r2SCAN gives Y4RuCu2Zn in R-3m a nearest-neighbour Y–Ru distance of 2.89 Å, a nearest-neighbour Y–Cu distance of 2.96 Å and a nearest-neighbour Y–Zn distance of 3.05 Å.